DFT results

Q: What does r2SCAN+rVV10 give for AlCl3 adsorbed on bare bixbyite Y2O3(111) (coverage 0.52 per nm², intact) (remark: at best metastable, as a reacted form is lower in r2SCAN+rVV10)?
A: The shortest bond from adsorbate Cl to surface Y is 2.87 Å, the shortest bond from adsorbate Al to surface O is 1.73 Å and the largest change in Al-Cl bond length on adsorption is 0.151 Å.